DFT-r2SCAN gives Sn₂Au₄MgLa (No. 166) a mean Bader basin volume (La) of 21.9 Å³, a mean Bader basin volume (Mg) of 5.7 Å³, a mean Bader basin volume (Au) of 25.7 Å³ and a mean Bader basin volume (Sn) of 21.4 Å³.

DFT-r2SCAN predicts that Ca3Au4Sn2 (C2/m) has a mean Bader basin volume (Ca) of 14.1 Å³, a mean Bader basin volume (Au) of 29.5 Å³ and a mean Bader basin volume (Sn) of 26.2 Å³.

DFT-r2SCAN gives VMgCuO₄ (No. 63) a mean Bader basin volume (Cu) of 11.8 Å³, a mean Bader basin volume (Mg) of 4.8 Å³, a mean Bader basin volume (V) of 7.3 Å³ and a mean Bader basin volume (O) of 13.2 Å³.

DFT-r2SCAN predicts that Ag₃NiMg₄ (No. 123) has a mean Bader basin volume (Mg) of 6.1 Å³, a mean Bader basin volume (Ni) of 25.1 Å³ and a mean Bader basin volume (Ag) of 28.7 Å³.

DFT-r2SCAN predicts that RhNi₂Ba (No. 59) has a mean Bader basin volume (Ba) of 28.1 Å³, a mean Bader basin volume (Ni) of 15.8 Å³ and a mean Bader basin volume (Rh) of 23.0 Å³.

r2SCAN+U predicts that Fe₂MgPbO₆ (No. 146) has a mean Bader basin volume (Pb) of 13.8 Å³, a mean Bader basin volume (Mg) of 4.8 Å³, a mean Bader basin volume (Fe) of 7.8 Å³ and a mean Bader basin volume (O) of 12.8 Å³.

DFT-r2SCAN predicts that ThCe₂S₅ (No. 62) has a mean Bader basin volume (Ce) of 20.1 Å³, a mean Bader basin volume (Th) of 19.9 Å³ and a mean Bader basin volume (S) of 26.3 Å³.

r2SCAN+U predicts that FeZnP₂O₇ (No. 2) has a mean Bader basin volume (Zn) of 9.9 Å³, a mean Bader basin volume (Fe) of 11.1 Å³, a mean Bader basin volume (P) of 2.8 Å³ and a mean Bader basin volume (O) of 14.3 Å³.

r2SCAN+rVV10 predicts that NiRbPS₄ (No. 140) has a mean Bader basin volume (Rb) of 27.3 Å³, a mean Bader basin volume (Ni) of 16.4 Å³, a mean Bader basin volume (P) of 10.6 Å³ and a mean Bader basin volume (S) of 31.2 Å³.

DFT-r2SCAN predicts that TiNiAl5 (P4/mmm) has a mean Bader basin volume (Ti) of 12.0 Å³, a mean Bader basin volume (Ni) of 28.2 Å³ and a mean Bader basin volume (Al) of 13.3 Å³.

DFT-r2SCAN gives Sn₂Pt₉Sb (No. 123) a mean Bader basin volume (Pt) of 17.2 Å³, a mean Bader basin volume (Sn) of 13.6 Å³ and a mean Bader basin volume (Sb) of 15.1 Å³.

DFT-r2SCAN predicts that Sn₃Pd₁₂Mn (No. 123) has a mean Bader basin volume (Mn) of 11.1 Å³, a mean Bader basin volume (Pd) of 16.2 Å³ and a mean Bader basin volume (Sn) of 15.4 Å³.

r2SCAN+rVV10 predicts that Li₂PdO₆H₆ (No. 147) has a mean Bader basin volume (Li) of 3.0 Å³, a mean Bader basin volume (Pd) of 10.8 Å³, a mean Bader basin volume (O) of 13.4 Å³ and a mean Bader basin volume (H) of 1.7 Å³.

DFT-r2SCAN predicts that ScY₂C₂ (No. 12) has a mean Bader basin volume (Y) of 16.6 Å³, a mean Bader basin volume (Sc) of 14.7 Å³ and a mean Bader basin volume (C) of 21.9 Å³.

DFT-r2SCAN gives Pd₃SrGe₂ (No. 74) a mean Bader basin volume (Sr) of 18.8 Å³, a mean Bader basin volume (Pd) of 20.2 Å³ and a mean Bader basin volume (Ge) of 16.3 Å³.

DFT-r2SCAN predicts that Mg₄Ba₉H (No. 87) has a mean Bader basin volume (Ba) of 42.5 Å³, a mean Bader basin volume (Mg) of 61.7 Å³ and a mean Bader basin volume (H) of 16.5 Å³.

DFT-r2SCAN predicts that FeCoAlGe (F-43m) has a mean Bader basin volume (Fe) of 13.7 Å³, a mean Bader basin volume (Co) of 13.9 Å³, a mean Bader basin volume (Al) of 4.8 Å³ and a mean Bader basin volume (Ge) of 13.7 Å³.

r2SCAN+rVV10 predicts that Os₂BaO₈ (No. 12) has a mean Bader basin volume (Ba) of 23.6 Å³, a mean Bader basin volume (Os) of 12.6 Å³ and a mean Bader basin volume (O) of 15.2 Å³.

DFT-r2SCAN gives CaNi2GeN (Cmcm) a mean Bader basin volume (Ca) of 11.9 Å³, a mean Bader basin volume (Ni) of 12.9 Å³, a mean Bader basin volume (Ge) of 17.1 Å³ and a mean Bader basin volume (N) of 13.1 Å³.

DFT-r2SCAN predicts that SnPbMg₂Rb₄ (No. 38) has a mean Bader basin volume (Rb) of 35.5 Å³, a mean Bader basin volume (Mg) of 22.1 Å³, a mean Bader basin volume (Pb) of 82.3 Å³ and a mean Bader basin volume (Sn) of 81.5 Å³.

r2SCAN+rVV10 predicts that GaSe (No. 12) has a mean Bader basin volume (Ga) of 16.7 Å³ and a mean Bader basin volume (Se) of 32.7 Å³.

DFT-r2SCAN gives AlRu₅Zr₂B₂ (No. 127) a mean Bader basin volume (Zr) of 12.2 Å³, a mean Bader basin volume (Ru) of 17.4 Å³, a mean Bader basin volume (Al) of 6.2 Å³ and a mean Bader basin volume (B) of 7.7 Å³.

DFT-r2SCAN gives U₂KCsO₇ (No. 123) a mean Bader basin volume (Cs) of 38.2 Å³, a mean Bader basin volume (K) of 17.3 Å³, a mean Bader basin volume (U) of 14.5 Å³ and a mean Bader basin volume (O) of 16.3 Å³.

DFT-r2SCAN gives Ba3Ru2O7 (I4/mmm) a mean Bader basin volume (Ba) of 22.0 Å³, a mean Bader basin volume (Ru) of 10.5 Å³ and a mean Bader basin volume (O) of 12.2 Å³.

r2SCAN+rVV10 predicts that ScTlSe₂ (No. 166) has a mean Bader basin volume (Tl) of 28.8 Å³, a mean Bader basin volume (Sc) of 10.9 Å³ and a mean Bader basin volume (Se) of 31.4 Å³.

r2SCAN+U+rVV10 predicts that CsFeH₃CP₂O₁₀ (No. 14) has a mean Bader basin volume (Cs) of 36.9 Å³, a mean Bader basin volume (Fe) of 7.5 Å³, a mean Bader basin volume (H) of 1.4 Å³, a mean Bader basin volume (C) of 5.1 Å³, a mean Bader basin volume (P) of 2.8 Å³ and a mean Bader basin volume (O) of 16.5 Å³.

DFT-r2SCAN predicts that Sn₇Co₂Sr₃ (No. 65) has a mean Bader basin volume (Sr) of 19.5 Å³, a mean Bader basin volume (Co) of 17.6 Å³ and a mean Bader basin volume (Sn) of 30.6 Å³.

r2SCAN+U predicts that Cs3K2PuF9 (P-3m1) has a mean Bader basin volume (Cs) of 38.1 Å³, a mean Bader basin volume (K) of 18.5 Å³, a mean Bader basin volume (Pu) of 16.4 Å³ and a mean Bader basin volume (F) of 18.3 Å³.

DFT-r2SCAN predicts that La5Sn3P (P63/mcm) has a mean Bader basin volume (La) of 25.7 Å³, a mean Bader basin volume (Sn) of 44.9 Å³ and a mean Bader basin volume (P) of 28.1 Å³.

DFT-r2SCAN predicts that CoHf₄C₂ (No. 63) has a mean Bader basin volume (Hf) of 13.8 Å³, a mean Bader basin volume (Co) of 21.4 Å³ and a mean Bader basin volume (C) of 14.3 Å³.

r2SCAN+U+rVV10 gives MoAs2O7 (P21/c) a mean Bader basin volume (Mo) of 9.4 Å³, a mean Bader basin volume (As) of 11.3 Å³ and a mean Bader basin volume (O) of 15.1 Å³.

r2SCAN+U gives GeVF₄ (No. 31) a mean Bader basin volume (Ge) of 16.6 Å³, a mean Bader basin volume (V) of 11.3 Å³ and a mean Bader basin volume (F) of 13.7 Å³.